{"compound": "AgCoO2(10-10) deposited on CuGaSe2(101)", "method": "r2SCAN+rVV10", "work of separation [J/m²]": 0.745, "shortest distance across [Å]": 1.92, "interface dipole [eV]": -0.544}
{"compound": "ScAl3(111) deposited on CuS(0001)", "method": "r2SCAN+rVV10", "work of separation [J/m²]": 1.72, "shortest distance across [Å]": 2.34}
{"compound": "NbRh3(110) deposited on ZrSe3(001)", "method": "r2SCAN+rVV10", "remark": "this method failed a lab check: work of separation", "work of separation [J/m²]": 2.33}
{"compound": "AlAs(110) deposited on rhombohedral CuAlO2(01-12)", "method": "r2SCAN+rVV10", "work of separation [J/m²]": 0.642, "shortest distance across [Å]": 1.81, "interface dipole [eV]": 0.681}
{"compound": "WO3(001) deposited on MgSc2S4(100)", "method": "r2SCAN+rVV10", "work of separation [J/m²]": 1.29, "shortest distance across [Å]": 2.02, "interface dipole [eV]": -1.28}
{"compound": "Im-3m Li(110) on P-31m Ta2N(10-10)", "method": "r2SCAN+rVV10", "work of separation [J/m²]": 2.46, "shortest distance across [Å]": 1.99, "contact potential [eV]": -1.03}
{"compound": "PtSi(100) deposited on CoSi(111)", "method": "r2SCAN+rVV10", "work of separation [J/m²]": 3.90, "shortest distance across [Å]": 2.24, "contact potential [eV]": 0.0140}
{"compound": "Mg(10-10) deposited on Nb3Sn(100)", "method": "r2SCAN+rVV10", "work of separation [J/m²]": 2.32, "shortest distance across [Å]": 2.76, "contact potential [eV]": -0.105}
{"compound": "Sb2S3(100) deposited on Ba3As2O8(01-12)", "method": "r2SCAN+rVV10", "work of separation [J/m²]": 0.469, "shortest distance across [Å]": 2.24, "interface dipole [eV]": 1.01}
{"compound": "cubic CdS(110) deposited on Bi2OS2(001)", "method": "r2SCAN+rVV10", "work of separation [J/m²]": 0.507, "shortest distance across [Å]": 2.73, "interface dipole [eV]": 0.714}
{"compound": "LaSb(100) deposited on LaTe(100)", "method": "r2SCAN+rVV10", "work of separation [J/m²]": 1.38, "shortest distance across [Å]": 3.19, "contact potential [eV]": 1.00}
{"compound": "HfGeTe4(010) deposited on SrTiO3(110)", "method": "r2SCAN+rVV10", "work of separation [J/m²]": 0.356, "shortest distance across [Å]": 2.86, "interface dipole [eV]": -0.202}